Computed values

Task: estimate the HSE06+BSE result for Sr2CN2F2 in P-3m1 (uniaxial strain ∥ [1-100]: +1%).
Answer: binding energy of the lowest direct exciton 1.337 eV and refractive index at 589 nm with excitons 1.676

Q: What does HSE06+BSE give for Ba3Sb2O8 in R-3m (constrained to the Ba3As2O8 lattice)?
A: The binding energy of the lowest direct exciton is 0.703 eV and the refractive index at 589 nm with excitons is 1.975.